When CH3C(O)CC(CH)O* + O* → CH2C(O)CC(CH)O* + OH* on Ir(211) is calculated with rev-vdW-DF2 (remark: this method missed its lab check), the activation barrier from the separately adsorbed reactants is 1.26 eV. When the reaction MoF6 → MoF5* + F* on pristine Cu(111) (0.88 nm² supercell) is calculated with r2SCAN+rVV10, the Mo-F distance at the transition state (a bond that the reaction breaks) is 2.70 Å, the lower bound on the transition state's imaginary frequency is 82 cm-1 and the zero-point correction to the transition-state energy (relative to the separated reactants) is -0.05 eV. We ran PBE0-D3(BJ)//ωB97X-D3(BJ) on the product complex of the gas-phase reaction Ti(N(CH3)2)4 + cyclo[NHSiH2NHSiH2] → Ti(cyclo[NSiH2NHSiH2])(N(CH3)2)3 + HN(CH3)2 (singlet; second reactant: a molecular model of a silazane ring of two Si; surface modeled: silicon nitride) (remark: not checked against measurements; a structure keeps a stray imaginary mode) and found that its enthalpy at 298 K relative to the separated reactants is -70.9 kJ/mol. When an O atom (bonded to 1 In and 2 Ga; 2.88 Å from the defect) at interstitial H (charge -1; as H on metal; nearest metals Ga at 1.5 Å, In at 3.0 Å, In at 3.0 Å, Ga at 3.1 Å and Ga at 3.2 Å) in amorphous indium gallium oxide with an atomic In:Ga ratio of 1:2 is calculated with LAK on r2SCAN geometries (remark: such values missed their lab check; a learned potential made the glass; usually not the lowest form at this charge), the quadrupole coupling C_Q of ¹⁷O is 4.61 MHz. When gaseous BMe2(OEt) (name: ethoxydimethylborane) is calculated with binary-encounter-Bethe (BEB) theory on Hartree-Fock orbitals with an ωB97M-V threshold (remark: not checked against measurements), the total electron-impact ionization cross section at 12 eV is 0.184 Å², the total electron-impact ionization cross section at 15 eV is 1.00 Å², the total electron-impact ionization cross section at 20 eV is 4.08 Å², the total electron-impact ionization cross section at 30 eV is 8.89 Å², the total electron-impact ionization cross section at 50 eV is 13.1 Å² and the total electron-impact ionization cross section at 70 eV is 14.2 Å². We ran PBEsol on r2SCAN+rVV10 geometries on Ruddlesden-Popper Sr2TiO4 with 1 Sr replaced by K and 1 Ti replaced by Ta per 4 formula units (lowest arrangement found, stress-free, space group Pmm2, the ideal Ruddlesden-Popper cell's axes a ≤ b) (remark: this method missed its lab check) and found that its optical permittivity along a is 4.89, its optical permittivity along b is 4.89 and its optical permittivity along c is 4.61. We ran rev-vdW-DF2//r2SCAN+rVV10 on SiH3 adsorbed on amorphous SiO2 with 4.1 OH per nm² (coverage 0.69 per nm², intact) (remark: the same calculation in r2SCAN+rVV10 missed its lab check; one small patch, and a learned potential made the glass; the surface is metastable, as it has a lower form) and found that its adsorption energy (negative if bound) is -0.35 eV. When Cu on a lattice site in Si (elemental silicon) (charge +1, spin 1, about C3v symmetry, nucleus: Si with 4 Si at 2.35 to 2.39 Å, 3.87 Å from the atom with the most spin, mean of 3 alike) is calculated with HSE06 (remark: the ground state is unsure; the isotropic part lacks core polarization), the isotropic ²⁹Si hyperfine coupling a is -3.21 MHz and the axial ²⁹Si hyperfine coupling b (A∥ = a + 2b) is -1.32 MHz.